DFT (r2SCAN) predicts that Rb₂W₂O₇ (space group #15) has a calculated density of 5.00 g/cm³, a ΔE vs. competing phases of 67 meV atom⁻¹ and a cohesive energy Ec of 5.71 eV/atom.
DFT (r2SCAN) gives Nb₂CS MAX phase a K0 of 196 GPa.
DFT (r2SCAN) gives YCo₂H₆ (space group #191) a site magnetic moment (max.) of 1.29 μB, a saturation magnetization of 0.00 T, an absolute DOS spin polarization at EF of 0.00 % and a FM stabilisation energy against the most favourable competing order of -18 meV per magnetic atom.
DFT (r2SCAN) gives the (011) face of Mo₄N₃ (space group #44) a surface energy per unit area of 2.29 J m⁻².
hybrid DFT (HSE06) gives Li₆ZnCl₈ (space group #225) a computed band gap of 6.05 eV.
r2SCAN+rVV10 predicts that Sc7Pt2Te2 (space group Imm2) (remark: the magnetic order is undecided) has a site magnetic moment (max.) of 0.12 μB, a saturation magnetization of 0.03 T and an absolute DOS spin polarization at EF of 7 %.
DFT (r2SCAN) gives the (321) face of SrLa₂Se₄ (space group #122) a surface energy per unit area of 0.64 J m⁻².
PBEsol+DMFT at 600 K with a fixed double counting predicts that NdNiSn (space group Pnma) (double counting: fixed, bands: pbesol, kelvin: 600) (remark: 4f levels left out) has a minimum of the magnetic-ion character at the VBM and at the CBM (DMFT, 0 if gapless or if the gap is set by a wide band) of 0.00 %.